Simulation summary

We ran GGA-PBEsol on NiB [P63/mmc] (remark: without LO-TO splitting) and found that its highest-frequency Γ mode without LO–TO splitting is 1000 cm-1.

When rhombohedral cesium potassium bromide (CsKBr₂) [R3̄m] (at p = 3 GPa) is calculated with HSE12 (remark: without LO-TO splitting), the highest-frequency Γ mode without LO–TO splitting is 147 cm-1.